## cubic boron nitride (BN) [F4̄3m, #216], palladium atom occupying a boron lattice site, using elemental reference phases for the atomic chemical potentials
rev-vdW-DF2 with HSE06 band edges results
remark: not converged with the cell's size; not checked against measurements
formation energy with Fermi level in mid gap: 11.95 eV
most stable charge with Fermi level in mid gap: 0.00 e

## orthorhombic MgZnO₂ [Pmc2₁, #26], beryllium atom occupying a magnesium lattice site, ordered structure, atoms exchanged with the bulk elements
rev-vdW-DF2 with HSE06 band edges results
remark: not checked against measurements
formation energy with Fermi level in mid gap: 0.13 eV
most stable charge with Fermi level in mid gap: 0.00 e

## rutile GeO2 [P42/mnm], Bi on Ge's site, with the pure elements as reservoirs
HSE06 hybrid DFT results
remark: not checked against measurements
formation energy with Fermi level in mid gap: 4.27 eV
most stable charge with Fermi level in mid gap: 1 e
formation energy with Fermi level at valence band top (charge +1): 2.38 eV
formation energy with Fermi level at valence band top (charge 0): 5.19 eV
formation energy with Fermi level at valence band top (charge -1): 8.15 eV

## Al2SbAs [P-4m2], Ta on Al's site, an ordered alloy, with the pure elements as reservoirs
r²SCAN+rVV10 with HSE06 band edges results
remark: not checked against measurements
formation energy with Fermi level in mid gap: 2.77 eV
most stable charge with Fermi level in mid gap: 1 e